DFT results

| Compound | Space group | Case | Method | Remark | Surface formation energy [J/m²] |
|---|---|---|---|---|---|
| Ti8CN3 | Cmmm, No. 65 | (100) face, 7.0 Å film | PET-OMat-S (machine-learned potential) | - | 2.13 |
| Hf3TiO8 | Immm | (001) surface, 10.1 Å film | MACE-MPA-0 (machine-learned potential) | - | 0.87 |
| Cs2SnI6 | Fm-3m | (111) surface, 20.9 Å film | LDA | doubtful: it includes the strain energy of another functional's geometry | 0.09 |
| molybdenum phosphide | P-6m2, No. 187 | (11-20) face, 4.8 Å film | LDA | doubtful: it includes the strain energy of another functional's geometry | 2.67 |
| CuPt-ordered InGaAs2 | - | (11-20) face, 6.2 Å film | MACE-MPA-0 (machine-learned potential) | - | 0.48 |
| Hf2Zr2CN3 | R3m, No. 160 | (11-20) face, 6.4 Å film | r²SCAN | doubtful: it includes the strain energy of another functional's geometry | 3.12 |
| NiCu2 | Fm-3m, No. 225 | (111) face, 15.9 Å film | MEAM (force field) | - | 0.94 |
| TiCoSi | Pnma, No. 62 | (100) face, 6.1 Å film | r²SCAN | doubtful: it includes the strain energy of another functional's geometry | 2.71 |